DFT results

(-111) surface of monoclinic HfO2, originally clean, then F-substituted (O replaced by 2 F, 3.1 per nm²), recoil ejection of HfF from the surface, one trajectory at a recoil energy of 16.55 eV, collective outward-normal kick to HfF including bridging ligands, 4 Hf-O, 2 Hf-F and 1 F-Hf surface bonds, Hf 1.78 Å below the highest atom, 1.31 nm² cell, 0 K, departing species defined as the kicked atoms and any ligands hanging on them, excluding any that split off by r²SCAN molecular dynamics (remark: may be off, as the trajectory didn't conserve energy well) → restoring force on the departing fragment at 14.38 fs 6.64 eV/Å, restoring force on the departing fragment at 26.82 fs 6.90 eV/Å, restoring force on the departing fragment at 43.66 fs 5.77 eV/Å, restoring force on the departing fragment at 63.08 fs 4.94 eV/Å, restoring force on the departing fragment at 88.12 fs 1.33 eV/Å, restoring force on the departing fragment at 116.91 fs 2.18 eV/Å
GaAlAs2 (P-4m2) with Cd on 6.25% of the Ga sites (6.8×10²⁰ cm⁻³), ordered alloy, periodic array of neutral dopants, at the undoped r2SCAN lattice, no spin-orbit coupling by LAK on r²SCAN geometries (remark: not checked against measurements) → shift with doping of the lowest-lying state of the split conduction band minimum (CBM) 0.032 eV, unfolded spectral weight of the lowest component of the split conduction band minimum 49 %, conduction band edge shift ΔE_c on doping (second-lowest split level) 0.077 eV, spectral weight of the second-lowest sublevel of the split CBM 32 %, ΔE on doping (3rd-lowest sublevel of the split CB edge) 0.480 eV, SW of the third-lowest conduction-band-edge sublevel 11 %
•Ge≡Ge3 defect near the Al2O3/Ge(001) interface, 0.6 Å into the Ge from interface 2, the lower (001) face of Ge against Al2O3, total charge 0, reaction: Ge• + H2 → Ge-H + H by LC-ωPBE (remark: one path at one site in one model; an end point may not be fully relaxed; not checked against measurements) → reaction energy from isolated reactants to isolated products 1.28 eV
outward oxygen transport at the (0001)-oriented titanium surface, 1.9 × 10¹⁴ O atoms/cm², migration from the most favorable site 2.15–4.3 Å deep to the most favorable one no deeper than 2.15 Å by BEEF-vdW on rescaled rev-vdW-DF2 geometries (remark: the same calculation in rev-vdW-DF2 missed its lab check; magnetic, but relaxed without spin; a lower route may have been missed) → overall activation barrier E_a (not ZPE-corrected) 2.09 eV
CaSi2 (space group R-3m), 0.2 at.% excess Ca by r²SCAN + transition-state theory with r²SCAN vibrations (remark: this method missed its lab check on diffusion in compounds; a lower path may exist) → D_0 for net transport of whole formula units (not tracer), ⟂ c 0.0002 cm²/s, ΔV* of the net-transport diffusivity of whole formula units (not tracer), in the basal plane -0.08 atomic volumes
zircon-type HfSiO4, nickel substitutional on hafnium, charge -1, spin 3/2, about Cs symmetry, nucleus: O with 1 Si at 1.62 Å and 1 Hf at 2.09 Å, 2.35 Å from the atom with the most spin by HSE06 → ¹⁷O HFC principal value A_ii (lowest in magnitude) -5.92 MHz, ¹⁷O A-tensor eigenvalue of intermediate magnitude -6.21 MHz, largest-magnitude principal value of the ¹⁷O hyperfine tensor -25.1 MHz, core spin-polarisation contribution to A_iso(¹⁷O) 4.82 MHz
the gas-phase protolysis RhCl(PF3)2 + CH3CH(CH3)OH → Rh(CH3CH(CH3)O)(PF3)2 + HCl by ωB97X-D3(BJ) → r_Rh–O (new bond in product 1) 1.96 angstrom, Mayer's bond order for the new rhodium-oxygen bond in the first-listed product 0.68, q_Rh (Hirshfeld, product 1) 0.13 e, r(H–Cl) for the bond formed in the second product 1.28 angstrom, MBO(H–Cl) for the new bond in the second product 0.99
a free-standing (001) film of 6 cation layers cut from tetragonal (P42/nmc) Hf0.5Zr0.5O2, indexed on a 3.6 × 3.6 × 5.2 Å cell, Hf and Zr in alternate planes, with 2 × (O added as a peroxide) on each face per 26 Å² cell by PBEsol on r²SCAN+rVV10 geometries (remark: not checked against measurements; it may have no barrier to the lower form; only metastable) → γ_surf (mean of both faces, relative to the crystal and free O2 at 0 K) 1.68 J m⁻², E_rel w.r.t. monoclinic P21/c bulk and O2(g) at 0 K 553.3 meV per cation, size of the vacuum-level shift from one face to the other 0.00 eV
perovskite-phase CaTiO3 with Sr occupying 6 of the Ca sites and Zr occupying 6 of the Ti sites in 8 formula units, single SQS, zero stress, space group P1, pseudocubic axes with a ≤ b ≤ c by LDA (remark: not checked against measurements) → lattice parameter a 3.971 angstrom, lattice parameter b 3.982 angstrom, unit-cell dimension c 4.015 angstrom, unit-cell volume per formula unit (V/Z) 63.48 Å3
glassy Zr2Al2O7, one N2 molecule by r²SCAN on r²SCAN+rVV10 geometries (remark: not checked against measurements; a learned potential made the glass; for the intact gas, which may also react with the glass) → incorporation energy at the lowest-energy site (relative to the isolated gas species, negative if bound, median of 5 supercells) 1.47 eV
wurtzite GaN (space group P63mc), vacancy of Ga next to interstitial F, net spin 1 μB at charge -1 and 0 μB at charge -2 by DD-r²SCAN + one-dimensional multiphonon theory with HSE06 coupling (remark: from an extrapolated curve; other routes probably dominate; such values missed their lab check badly, and real capture can be far faster) → σ_p (direct multiphonon, 300 K, q = -2) 3.5e-23 cm²
AlCl3 on the CH3CH(CH3)O-modified Al3Ti(110) slab (aluminum termination, initial CH3CH(CH3)O surface density 3.6 per nm²), cell cross-section 1.4 nm^2 by optB88-vdW//rev-vdW-DF2 (remark: the same calculation in rev-vdW-DF2 missed its lab check on clean surfaces; the layer rearranges into a higher form than its reference, and a lower one may exist; an adsorbed state may be short-lived) → ΔE_ads (negative for stable adsorption) -2.02 eV, shift in adsorption energy vs. the clean surface (positive if weaker) 0.03 eV